Calculated properties

At the HSE06 on r²SCAN geometries level, an O atom (bonded to 2 Ga and 1 Zn; 3.00 Å from the defect) at interstitial H (charge +1; as a hydroxyl; nearest metals In at 2.6 Å, Ga at 2.7 Å, Zn at 2.7 Å, Zn at 2.8 Å and Ga at 3.0 Å) in amorphous InGaZnO4 (remark: such values missed their lab check; a learned potential made the glass) shows a ¹⁷O C_Q of 5.23 MHz.